{"compound": "CuEr₂KSe₄", "space_group": "Cmcm, orthorhombic", "method": "DFT-r2SCAN", "remark": "4f moments left out", "net magnetic moment [μB/atom]": 0.0}
{"compound": "4H-BaCrO₃", "space_group": "P6₃/mmc, hexagonal", "method": "r2SCAN+U", "density [g/cm³]": 6.14, "energy above competing phases [meV/atom]": 64, "states at Fermi level [per eV per atom]": 0.60}
{"compound": "AlCoLu", "space_group": "R-3m, rhombohedral", "method": "DFT-r2SCAN", "volume [Å³/atom]": 17}
{"compound": "half-Heusler GeIrTa", "method": "DFT-PBE", "net magnetic moment [μB/atom]": 0.0}
{"compound": "Be(OH)2", "space_group": "P31", "system": "element: O", "method": "r2SCAN, initial state alone", "mean initial-state estimate of the O 1s binding energy [eV]": 526.30, "range of the initial-state estimates of O 1s over the sites [eV]": 0.39}
{"compound": "KBaTa2O6", "space_group": "P4/mmm", "method": "DFT-r2SCAN", "bulk modulus [GPa]": 202}
{"compound": "Ba3(BO3)As", "space_group": "P63/mmc", "method": "r2SCAN+rVV10", "density [g/cm³]": 4.99, "energy above competing phases [meV/atom]": -43, "cohesive energy [eV/atom]": 5.65}
{"compound": "CsRbI2", "space_group": "R-3m", "method": "diffusion Monte Carlo on cohesion (with LDA's fixed nodes, against r2SCAN)", "correction by diffusion Monte Carlo to the cohesive energy [eV per atom]": 0.14}
{"compound": "GdB6", "space_group": "Pm-3m", "method": "DFT-PBE", "calculated band gap [eV]": 0.0}
{"compound": "N₂OS₃", "space_group": "P1, triclinic", "method": "r2SCAN+D4", "formation energy [eV/atom]": 0.1}
{"compound": "GdPt3Si", "space_group": "P4mm", "method": "DFT-PBE", "bulk modulus [GPa]": 153}
{"compound": "BaHf₂SrTe₆", "space_group": "Pmn2₁, orthorhombic", "method": "r2SCAN+rVV10", "formation energy [eV/atom]": -1.4}
{"compound": "Ca₂Na₁₃P₃U₂", "space_group": "R-3m, rhombohedral", "system": "compare: mixture", "method": "DFT-PBE", "volume in PBE [Å³ per atom]": 34.35, "formation energy in PBE [eV per atom]": -0.316, "largest moment on an atom in PBE [μB]": 1.76}
{"compound": "FeLaO₆SrTc", "space_group": "P2₁, monoclinic", "method": "DFT-r2SCAN", "net magnetic moment [μB/atom]": 0.0}
{"compound": "K₅O₄Rb₃", "space_group": "P-43m, cubic", "method": "DD-r2SCANH with spin-orbit coupling", "calculated band gap [eV]": 4.4}
{"compound": "Bi₂La", "space_group": "I4/mmm, tetragonal", "method": "r2SCAN+rVV10", "formation energy [eV/atom]": -0.8}